DFT results

We ran r²SCAN+rVV10 on Li₃Ge₄Br₁₁ in #2 and found that its ρ is 3.98 g cm⁻³, its signed distance to the hull of all other phases (positive above) is 23 meV/atom and its cohesive energy is 3.01 eV atom⁻¹.
When lead monoxide (PbO) in #129 is calculated with r2SCAN (remark: without LO-TO splitting), the highest phonon wavenumber at q = 0 (without LO–TO splitting) is 414 cm^-1.